Task: estimate the optB86b-vdW result for a bilayer of α-In2Se3-type Al2Se3 (fourfold side down) on α-In2Se3-type Al2Se3 (fourfold side up) in AcBbA CbBaC stacking (bottom-up stacking notation, uppercase anions) (remark: not checked against measurements).
Answer: interlayer shear mode (SM) frequency for rigid layers 13.8 cm^-1 and interlayer breathing mode frequency in the rigid-layer approximation 25.6 cm^-1

Task: estimate the HSE result for a Ga vacancy near the interface of Al2O3 on In0.5Ga0.5As(110) (1.0 Å into the In0.5Ga0.5As from interface 1, the upper (110) face of In0.5Ga0.5As against Al2O3, at a site bonded to 3 As + 1 O) (remark: one site in one model; the defect moves or rebonds away from this site).
Answer: net spin moment, q = +2 1 Bohr magnetons, R_min(As-As) across the vacancy (charge +2) 2.43 Å and largest atomic Hirshfeld spin population, on As, charge state +2 0.62 Bohr magnetons

Task: estimate the RPBE result for diffusion of the interstitial F along the coincidence interface of Al-terminated θ-CuAl2(001) with O-terminated α-quartz SiO2(0001) (3:5 coincidence cell, rotation angle 15°, SiO₂ strained by 3.5% and -0.4%) (remark: the same calculation in r2SCAN missed its lab check; an idealized interface).
Answer: activation energy for migration along [010] 1.72 eV, activation energy for migration along [1̄00] 1.72 eV, minimum migration barrier over directions, relative to the bulk value 1.45 eV and migration barrier in the easiest direction minus the bulk's, plus the segregation energy -0.35 eV

Q: What does HSE give for interstitial Cl near the interface of amorphous SiO2 on amorphous InGaZnO4 (0.1 Å into the amorphous InGaZnO4 from interface 2, bonded to 1 O at charge +1, bonded to 1 In + 1 Si at charge -1, Fermi level at the VBM of amorphous InGaZnO4, against Cl2 molecules) (remark: one site in one model; not checked against measurements)?
A: The ΔEf, charge state +1 is -0.23 eV, the ΔEf, charge state 0 is 1.74 eV and the ΔEf, charge state -1 is 2.72 eV.

Task: estimate the TASK result for Si_Hf point defect close to the interface of amorphous HfO₂ on amorphous InGaZnO₄ (2.6 Å from interface 1 on the amorphous HfO₂ side) (remark: one site in one model; a metastable level in HSE06; includes a wider rearrangement of the stack; involves a charge at which the stack's own anions bond to each other; the same calculation in HSE06 missed its lab check).
Answer: (+2/+1) charge transition level above the VBM of amorphous InGaZnO₄ 0.84 eV

Q: What does HSE give for Ce-site Sc (Sc_Ce) in ceria (ceric oxide) (net magnetization 2 μB (q = +1), 1 μB (q = 0)) (remark: the same atoms are lower as another defect; the carrier changes its orbital on the way; such barriers missed their lab check, and real ones can be far lower)?
A: The non-radiative electron-capture barrier by Marcus theory, starting from charge state +1 is 0.66 eV and the nonradiative hole capture barrier in the Marcus approximation, charge state 0 before capture is 0.02 eV.

Q: What does transition-state theory with Eckart tunneling on PBE0-D3(BJ)//ωB97X-D3(BJ) give for the gas-phase oxidative addition Rh(EtCp)(CO) + CH3CH2I → Rh(C2H5)(EtCp)I(CO) (remark: the same calculation in ωB97M-V missed its lab check on rates; overstated, as the saddle lies below the reactants; may be far slower at low pressure; backside and radical paths weren't searched)?
A: The log10(k∞/cm³ molecule⁻¹ s⁻¹) at 100 °C is -12.2, the log10(k∞/cm³ molecule⁻¹ s⁻¹) at 200 °C is -13.0, the log10(k∞/cm³ molecule⁻¹ s⁻¹) at 300 °C is -13.4 and the log10(k∞/cm³ molecule⁻¹ s⁻¹) at 400 °C is -13.8.

Task: estimate the r²SCAN result for an interstitial H atom (Hᵢ) in cuprite red copper oxide (net spin moment: 0 μB for charge +1, 1 μB for charge 0, metastable defect configuration for charge +1) (remark: such values missed their lab check).
Answer: relaxation energy in charge state +1, from the equilibrium geometry of charge state 0 0.08 eV, Huang–Rhys factor in charge state +1, starting from the geometry of charge state 0 3.6, effective phonon energy ħΩ in charge state +1, along the +1/0 configuration coordinate 14 meV, relaxation energy in charge state 0, from the equilibrium geometry of charge state +1 0.08 eV, Huang–Rhys factor in charge state 0, starting from the geometry of charge state +1 3.7 and effective phonon energy ħΩ in charge state 0, along the +1/0 configuration coordinate 13 meV